DFT results

Task: estimate the HSE06 result for an adatom of O on free-standing monolayer MoS2 (2H) under 2% biaxial compression (remark: such sites, shapes and spins missed their lab check).
Answer: height of the O atom above the sheet's outer atomic plane (charge -1) 1.46 Å and Bader charge of the O atom (charge -1) -1.27 e